Calculated properties

Q: What does harmonic transition-state theory on RPBE//rev-vdW-DF2 give for the reaction Ru(C2H5)Cp(CO)2* → RuCp(CO)2* + C2H5* on Ru(0001) precovered with 5.0 O per nm² (1.59 nm² cell) (remark: may be too fast, as any rise to the separated fragments isn't counted)?
A: The log10 γ (reaction probability per gas-phase collision with the surface, no blocking by the layer, 300 °C) is -17.5.

Q: What does harmonic transition-state theory on rev-vdW-DF2 give for MoCl5(a) → MoCl4(a) + Cl(a) on the Mo(110) surface with a preadsorbed oxygen density of 10.7 atoms/nm² (A = 1.12 nm²) (remark: this method missed its lab check on clean surfaces' barriers; the layer has a lower arrangement that the search missed; the layer rearranges into a higher form than its reference, and a lower one may exist; further bonds break past the saddle)?
A: The log10 γ (reaction probability per gas-phase collision with the surface, no blocking by the layer, 300 °C) is 0.0.